{"formula": "triclinic C10H12O2S4W", "sg": "P-1, no. 2", "xc": "HSE06", "calculated band gap [eV]": 1.87}
{"formula": "K3BiAs6Se12", "sg": "P-3", "xc": "HSE06", "calculated band gap [eV]": 2.08}
{"formula": "monoclinic FrCrP2S7", "sg": "C2, no. 5", "xc": "HSE06", "calculated band gap [eV]": 3.11}
{"formula": "Y3MnRh8", "sg": "R3m", "xc": "r2SCAN", "calculated band gap [eV]": 0.00}
{"formula": "trigonal SrNbTeO6", "sg": "P-31c, no. 163", "xc": "HSE06", "calculated band gap [eV]": 0.00}
{"formula": "orthorhombic strontium copper sulfide Sr2CuS3", "sg": "Immm, no. 71", "xc": "r2SCAN", "calculated band gap [eV]": 0.00}
{"formula": "triclinic C30H40FeN2S6", "sg": "P-1, no. 2", "xc": "HSE06", "calculated band gap [eV]": 0.81}
{"formula": "monoclinic K2CrO3(SO4)", "sg": "P2_1/c, no. 14", "xc": "HSE06", "calculated band gap [eV]": 4.03}
{"formula": "rhombohedral zinc indium chromium sulfide Zn2InCr3S8", "sg": "R-3m, no. 166", "xc": "HSE06", "calculated band gap [eV]": 2.49}
{"formula": "rhombohedral lithium erbium selenide LiErSe2", "sg": "R-3m, no. 166", "xc": "HSE06", "remark": "4f levels left out", "calculated band gap [eV]": 2.43}
{"formula": "monoclinic rubidium mercury fluoride RbHg2F8", "sg": "C2/m, no. 12", "xc": "HSE06", "calculated band gap [eV]": 0.00}
{"formula": "rhombohedral thallium yttrium indium bromide Tl2YInBr6", "sg": "R3, no. 146", "xc": "HSE06", "calculated band gap [eV]": 3.37}
{"formula": "monoclinic barium scandium uranium oxide Ba3ScU2O9", "sg": "Cm, no. 8", "xc": "HSE06", "calculated band gap [eV]": 2.07}
{"formula": "monoclinic lithium magnesium plutonium sulfide Li2MgPuS4", "sg": "P2/m, no. 10", "xc": "HSE06", "calculated band gap [eV]": 1.83}
{"formula": "Ag4PuF10", "sg": "I4/m", "xc": "HSE06", "calculated band gap [eV]": 0.29}
{"formula": "In2TeO6", "sg": "P42/mnm", "xc": "HSE06", "calculated band gap [eV]": 2.45}
{"formula": "cubic titanium technetium iron antimonide TiTcFeSb", "sg": "F-43m, no. 216", "xc": "HSE06", "calculated band gap [eV]": 1.33}
{"formula": "orthorhombic yttrium copper selenide YCuSe2", "sg": "Pnma, no. 62", "xc": "HSE06", "calculated band gap [eV]": 2.20}
{"formula": "monoclinic Co(BC4N4)2·2H2O", "sg": "C2, no. 5", "xc": "HSE06", "calculated band gap [eV]": 4.55}
{"formula": "monoclinic protactinium neptunium sulfide PaNp5S6", "sg": "C2/m, no. 12", "xc": "r2SCAN", "calculated band gap [eV]": 0.00}
{"formula": "rhombohedral rubidium praseodymium neptunium sulfide Rb4Pr3NpS8", "sg": "R-3m, no. 166", "xc": "HSE06", "remark": "4f levels left out", "calculated band gap [eV]": 1.84}
{"formula": "monoclinic cesium beryllium uranium sulfide CsBeUS4", "sg": "P2_1/m, no. 11", "xc": "r²SCAN+rVV10", "calculated band gap [eV]": 0.24}
{"formula": "PaInGe2", "sg": "P4/mmm", "xc": "HSE06", "calculated band gap [eV]": 0.00}
{"formula": "rhombohedral cesium samarium plutonium sulfide Cs3Sm3PuS8", "sg": "R-3m, no. 166", "xc": "HSE06", "remark": "4f levels left out", "calculated band gap [eV]": 1.96}